Simulation summary

According to r2SCAN+rVV10, hydroxylated α-Al<sub>2</sub>O<sub>3</sub>(0001) at 15.3 bridging OH per 100 Å² after adsorbing 0.7 HCl per 100 Å² (in-plane supercell area: 1.37 nm2) (remark: from a provisional projection) has a mean ICOHP of the intact O–Al back bonds before modification, for surface O bonded to 1 H of the added atoms of -5.18 eV and a final-state average ICOHP of the unbroken back bonds to Al of surface O atoms having 1 added H neighbors of -3.79 eV.

At the r2SCAN+rVV10 level, bare NiAl(110) following bromine adsorption, 1.1 × 10¹⁴ cm⁻² Br added (in-plane supercell area: 0.92 nm2) (remark: from a provisional projection) shows a mean ICOHP of the intact Ni–Al back bonds before modification, for surface Ni bonded to 1 Br of the added atoms of -1.56 eV and a final-state average ICOHP of the unbroken back bonds to Al of surface Ni atoms having 1 added Br neighbors of -1.42 eV.

At the r2SCAN+rVV10 level, F-adsorbed Al(100) (θ = 6.3 F/nm², initially adsorbate-free surface) (in-plane supercell area: 1.27 nm2) (remark: a rebuilt layer, which a real surface needn't reach; from a provisional projection) shows an initial-state average ICOHP of the back bonds to Al left unbroken, for surface Al that gains 1 added F neighbours of -1.99 eV and a post-modification mean ICOHP of surviving Al-Al back bonds at surface Al bonded to 1 added F of -2.07 eV.

At the r2SCAN+rVV10 level, AlN(10-10), with one OH on each top Al and one H on each top N, after adsorbing 2.2 HF per nm² (in-plane supercell area: 0.93 nm2) (remark: a rebuilt layer, which a real surface needn't reach; from a provisional projection; the starting surface has a lower form) shows an initial mean ICOHP of the N–Al back bonds that survive modification, for surface N that ends up lifted and bonded to 1 added H of -5.42 eV and a ⟨ICOHP⟩ of intact N–Al back bonds after modification (lifted surface N carrying 1 added H) of -5.19 eV.

According to r2SCAN+rVV10, bare RuAl(110) following oxygen adsorption, 23.9 × 10¹⁴ cm⁻² O added (in-plane supercell area: 1.00 nm2) (remark: a rebuilt layer, which a real surface needn't reach; from a provisional projection; r2SCAN+rVV10's magnetism here may be an artefact) has a mean ICOHP of the intact Ru–Al back bonds before modification, for surface Ru bonded to 1 O of the added atoms of -2.08 eV and a final-state average ICOHP of the unbroken back bonds to Al of surface Ru atoms having 1 added O neighbors of -0.83 eV.